DFT results

[GGA-PBEsol] Fe (space group Im-3m), in shear on (112) along [11-1], other stresses relaxed (remark: not checked against measurements; approximate; only a few wavevectors were tested): ideal strength (true stress, limited by elastic instability) = 15.1 GPa, critical engineering shear strain γ_c for the first lattice instability = 24.2 %
[r²SCAN] TiO2 (space group P42/mnm), rutile-type structure, in shear on (001) along [010], other stresses relaxed (remark: not checked against measurements; approximate; only a few wavevectors were tested): true stress at the onset of the first instability (soft phonon mode) = 2.97 GPa, critical engineering shear strain γ_c for the first lattice instability = 2.3 %
[r²SCAN] TiSi2 (space group Cmcm), C49 structure, axes a < c < b, in tension along [001], other stresses relaxed (remark: not checked against measurements; approximate; only a few wavevectors were tested): ideal strength (true stress, limited by elastic instability) = 24.7 GPa, nominal tensile strain at the onset of instability = 13.1 %
[r²SCAN] lithium niobate (space group R3c), LiNbO3-type structure, in biaxial tension in (11-20), equal strains in the plane, free along its normal (remark: not checked against measurements; approximate; only a few wavevectors were tested): ideal strength (true stress, limited by elastic instability) = 10.9 GPa, biaxial engineering strain at first instability = 6.1 %
[GGA-PBEsol] nickel (space group Fm-3m), in tension along [100], other stresses relaxed (remark: not checked against measurements; approximate; only a few wavevectors were tested): ideal strength (true stress, limited by elastic instability) = 26.9 GPa, nominal tensile strain at the onset of instability = 14.8 %
[r²SCAN] titanium nitride (space group Fm-3m), in compression along [100], other stresses relaxed (remark: not checked against measurements; approximate; only a few wavevectors were tested): true stress at the onset of the first instability (soft phonon mode) = 122.0 GPa